DFT results

At the RPBE//rev-vdW-DF2 level, the deposition of solid Mo from Mo(CO)₆ vapor with release of 6 CO(g) (remark: this method missed its lab check, putting depositions too far uphill) shows an electronic contribution to the reaction energy of 4.55 eV, a free energy change of the reaction at 200 °C, 1 bar of each gas of 0.79 eV, a free energy change of the reaction at 300 °C, 1 bar of each gas of 0.07 eV and a free energy change of the reaction at 400 °C, 1 bar of each gas of -0.63 eV.

According to r2SCAN+rVV10//rev-vdW-DF2, the reaction RuOF4(g) + 1/3 Al(CH3)3(g) → Ru(s) + 1/3 AlF3(g) + CF2O(g) + H2(g) + HF(g) (remark: this method missed its lab check, putting depositions too far uphill) has an electronic contribution to the reaction energy of -3.86 eV, a free energy change of the reaction at 200 °C, 1 bar of each gas of -5.16 eV, a free energy change of the reaction at 300 °C, 1 bar of each gas of -5.39 eV and a free energy change of the reaction at 400 °C, 1 bar of each gas of -5.63 eV.

At the rev-vdW-DF2 level, the reaction Rh(cod)Cp(g) + 13/4 chd(g) → Rh(s) + 65/12 C6H6(g) + 21/4 H2(g) (chd: 1,3-cyclohexadiene, cod: 1,5-cyclooctadiene) (remark: this method missed its lab check, putting depositions too far uphill) shows an electronic contribution to the reaction energy of -0.76 eV, a free energy change of the reaction at 200 °C, 1 bar of each gas of -5.71 eV, a free energy change of the reaction at 300 °C, 1 bar of each gas of -6.52 eV and a free energy change of the reaction at 400 °C, 1 bar of each gas of -7.34 eV.

At the RPBE//rev-vdW-DF2 level, the reaction Ir(acac)3(g) + 9 (CH3)2NNH2(g) → Ir(s) + 9 CH3NCH2(g) + 9 HCN(g) + 6 CO(g) + 39/2 H2(g) (acac: acetylacetonate) (remark: this method missed its lab check, putting depositions too far uphill) shows an electronic contribution to the reaction energy of 19.56 eV, a free energy change of the reaction at 200 °C, 1 bar of each gas of -9.51 eV, a free energy change of the reaction at 300 °C, 1 bar of each gas of -14.36 eV and a free energy change of the reaction at 400 °C, 1 bar of each gas of -19.25 eV.